Crystal  Symmetry  System  Functional  Result
InPS4  I-4, No. 82  under 2 GPa pressure  PBE  orientationally averaged effective hole mass (harmonic average) 0.804 m0
CdSnGe2O7  C2, No. 5  -  r2SCAN+rVV10  orientationally averaged effective hole mass (harmonic average) 2.325 m0
CdSnSi2O6  C2/c, No. 15  (001) plane strained biaxially by +2.4%, remaining dimensions unchanged  PBEsol  orientationally averaged effective hole mass (harmonic average) 1.342 m0; E_strain 8.305 meV/atom; ⟨σ∥⟩ (tension positive) 4.415 GPa
In5AlP6  P-4m2  +1.2% uniaxial strain along [001]  WC  orientationally averaged effective hole mass (harmonic average) 0.140 m0